Rh-Al compound RhAl$_{2}$ (space group P$\bar{6}$2m), (10$\bar{1}$0)-oriented surface, 6.1 Å slab
functional: DFT (r2SCAN)
surface energy: 1.8 J/m^2

potassium magnesium cadmium arsenide (KMg$_{2}$Cd$_{2}$As$_{3}$) (space group R$\bar{3}$m), (11$\bar{2}$0)-oriented surface, 8.8 Å slab
functional: DFT (r2SCAN)
surface energy: 0.5 J/m^2

CsAsH (space group C2/m), (010) surface, 5.6 Å film
functional: PET-OMAD-S (machine-learned potential)
surface energy: 0.2 J/m^2

AgCuZn2 (space group I-4m2), (100) surface, 5.6 Å film
functional: hybrid DFT (HSE06)
remark: doubtful: it includes the strain energy of another functional's geometry
surface energy: 1.1 J/m^2

KGaPo$_{2}$ (space group I4/mcm), (101)-oriented surface, 8.2 Å slab
functional: hybrid DFT (HSE06)
surface energy: 0.2 J/m^2

Co-Ni compound Co$_{4}$Ni$_{3}$ (space group P6$_{3}$/m), (0001)-oriented surface, 4.0 Å slab
functional: DFT (r2SCAN)
surface energy: 2.2 J/m^2

ScCuSSe (space group C2/m), (001)-oriented surface, 11.7 Å slab
functional: HSEsol
remark: doubtful: it includes the strain energy of another functional's geometry
surface energy: 0.3 J/m^2

Ti-V-Ir compound TiV$_{2}$Ir (space group F$\bar{4}$3m), (110)-oriented surface, 4.3 Å slab
functional: DFT (r2SCAN)
surface energy: 2.6 J/m^2

Lu-Au-In compound Lu$_{2}$Au$_{2}$In (space group P4/mbm), (100)-oriented surface, 7.7 Å slab
functional: DFT (r2SCAN)
surface energy: 1.4 J/m^2

EuCuOSe (space group P4/nmm), (100) surface, 3.9 Å film
functional: DFT (PBEsol)
surface energy: 0.6 J/m^2

Sr-Pd-Al compound SrPd$_{2}$Al (space group R$\bar{3}$m), (11$\bar{2}$0)-oriented surface, 8.7 Å slab
functional: PET-OMat-S (machine-learned potential)
surface energy: 0.9 J/m^2

Te (space group P3$_{1}$21), (0001)-oriented surface, 6.0 Å slab
functional: DFT (r2SCAN)
surface energy: 0.3 J/m^2

Mg-Pt-Ni-Al compound MgPtNiAl (space group F$\bar{4}$3m), (110)-oriented surface, 8.5 Å slab
functional: DFT (r2SCAN)
surface energy: 1.3 J/m^2

Co-Pt compound CoPt$_{8}$ (space group I4/mmm), (110)-oriented surface, 11.7 Å slab
functional: GAM
remark: doubtful: it includes the strain energy of another functional's geometry
surface energy: 1.6 J/m^2

half-Heusler NaCdAs, (110)-oriented surface, 13.8 Å slab
functional: SCAN+rVV10
remark: doubtful: it includes the strain energy of another functional's geometry
surface energy: 0.5 J/m^2

Ti$_{3}$VC$_{2}$Sb$_{2}$ (space group P3m1), (11$\bar{2}$0)-oriented surface, 6.4 Å slab
functional: DFT (r2SCAN)
surface energy: 1.7 J/m^2

magnesium tin phosphide (MgSnP) (space group P4/nmm), (100)-oriented surface, 4.4 Å slab
functional: DFT (r2SCAN)
surface energy: 0.5 J/m^2

CoNiCu2 (space group R3m), (11-20) surface, 6.2 Å film
functional: HISS
remark: doubtful: it includes the strain energy of another functional's geometry
surface energy: 1.4 J/m^2

Nb-Pt-Au compound NbPtAu (space group Cmcm), (001)-oriented surface, 11.6 Å slab
functional: DFT (r2SCAN)
surface energy: 2.0 J/m^2

LaYAgZn (space group P4mm), (110) surface, 10.2 Å film
functional: hybrid DFT (HSE06)
remark: doubtful: it includes the strain energy of another functional's geometry
surface energy: 0.9 J/m^2

Mg-Ti-Ni compound Mg$_{3}$TiNi$_{4}$ (space group P4/mmm), (110)-oriented surface, 10.5 Å slab
functional: PET-OMat-S (machine-learned potential)
surface energy: 1.4 J/m^2

TaNbSi (space group Fmmm), (110) surface, 4.4 Å film
functional: hybrid DFT (HSE06)
remark: doubtful: it includes the strain energy of another functional's geometry
surface energy: 2.4 J/m^2

Mg2PdAu8 (space group C2/m), (110) surface, 3.9 Å film
functional: SevenNet-l3i5 (machine-learned potential)
remark: doubtful: the cells may differ in a second way, such as a distortion that only some of them made, so their differences needn't come from the stated change
surface energy: 0.9 J/m^2

hafnium germanide (Hf$_{2}$Ge) (space group I4/mcm), (100)-oriented surface, 9.8 Å slab
functional: SevenNet-l3i5 (machine-learned potential)
surface energy: 2.1 J/m^2

CrIr2Rh (space group I4/mmm), (100) surface, 5.7 Å film
functional: DFT (r2SCAN)
remark: doubtful: it includes the strain energy of another functional's geometry
surface energy: 2.9 J/m^2

Ru-Ir-Co compound Ru$_{2}$Ir$_{3}$Co$_{2}$ (space group C2/m), (100)-oriented surface, 13.0 Å slab
functional: r2SCAN+rVV10
surface energy: 2.9 J/m^2

palladium nickel telluride (Pd$_{2}$NiTe$_{2}$) (space group Ibam), (010)-oriented surface, 22.5 Å slab
functional: DFT (PBEsol)
surface energy: 0.3 J/m^2

LaRhPF (space group P4/nmm), (100) surface, 9.7 Å film
functional: SG4
remark: doubtful: it includes the strain energy of another functional's geometry
surface energy: 1.2 J/m^2

hafnium niobium tungsten nitride (HfNb$_{2}$WN$_{4}$) (space group P$\bar{6}$m2), (11$\bar{2}$0)-oriented surface, 7.4 Å slab
functional: PET-OMat-S (machine-learned potential)
surface energy: 1.8 J/m^2

Ti3InN (space group C2/m), (010) surface, 6.2 Å film
functional: MACE-MPA-0 (machine-learned potential)
surface energy: 1.5 J/m^2

Pd-Ni compound PdNi$_{5}$ (space group P$\bar{6}$m2), (11$\bar{2}$0)-oriented surface, 6.3 Å slab
functional: hybrid DFT (HSE06)
remark: doubtful: it includes the strain energy of another functional's geometry
surface energy: 1.3 J/m^2

ZnO (space group Pbca), (100) surface, 8.2 Å film
functional: r2SCAN+D4
surface energy: 0.8 J/m^2